First-principles data

[r2SCAN] Ca2(PO4)Cl (Pbcm): n(P 3p) per atom summed over filled states = 1.0, P 3p-band center vs. VBM (occupied states) = -4.89 eV, n(O 2p) per atom summed over filled states = 5.2, O 2p-band center vs. VBM (occupied states) = -2.54 eV, n(Cl 3p) per atom summed over filled states = 5.8, Cl 3p-band center vs. VBM (occupied states) = -1.37 eV
[r2SCAN] Sc5Rh4Si10 (P4/mbm): n(Sc 3d) per atom summed over filled states = 1.9, mean energy of the filled scandium 3d states measured from the Fermi level = -2.31 eV, n(Rh 4d) per atom summed over filled states = 8.4, mean energy of the filled rhodium 4d states measured from the Fermi level = -3.72 eV, n(Si 3p) per atom summed over filled states = 2.9, mean energy of the filled silicon 3p states measured from the Fermi level = -3.69 eV